Calculated properties

Q: What does r2SCAN+rVV10 give for the reaction imidazole → N2C3H3* + H* (by N-H scission, opening one of the surface's Si-O bonds) on amorphous SiO₂ with 4.1 OH/nm² (simulation cell cross-section 1.45 nm²) (remark: one patch of a glass that a learned potential made; the slab has a lower form)?
A: The transition-state Bader charge of the reacting Si atom is 3.33 e, the transition-state Bader charge of the reacting O atom is -1.56 e and the transition-state Bader charge of the reacting H atom is 0.58 e.

Q: What does r2SCAN+rVV10 give for the reaction [C5H7O2]* + WF6 → F* + [C5H7O2]WF5 at a full inhibitor layer of acetylacetone (enol) (bound by Hacac + NH2* → C5H7O2* + NH3; 3.4 per nm²) on amorphous Si₃N₄ surface with 4.3 NH₂ nm⁻² and 4.3 NH nm⁻² (simulation cell cross-section 1.16 nm²) (remark: an unconfirmed saddle; one patch of a glass that a learned potential made; the slab has a lower form)?
A: The transition-state Bader charge of the reacting Si atom is 3.12 e, the transition-state Bader charge of the reacting O atom is -1.21 e, the transition-state Bader charge of the reacting W atom is 3.29 e and the transition-state Bader charge of the reacting F atom is -0.69 e.

Task: estimate the r2SCAN+rVV10 result for the reaction MoO2Br2 → MoO2* + Br* + Br* (in which further bonds part too) on clean TiSi₂(001) with the C54 structure (simulation cell cross-section 1.57 nm²) (remark: its electronic state is in doubt; other bonds change too; the slab has a lower form).
Answer: transition-state Bader charge of the reacting Si atom -0.37 e, transition-state Bader charge of the reacting Mo atom 1.17 e and transition-state Bader charge of the reacting Br atom -0.59 e

Task: estimate the r2SCAN+rVV10 result for the reaction H2(g) + Cl* → H* + HCl(g) (exchange with a surface group; the two bonds swap partners) at a surface Si atom at a step's edge on otherwise H-covered 4H-SiC(000-1) with bilayer steps (a neighbouring Si bears H, 2.62 nm² cell).
Answer: transition-state Bader charge of the reacting Si atom 2.74 e and transition-state Bader charge of the reacting Cl atom -0.74 e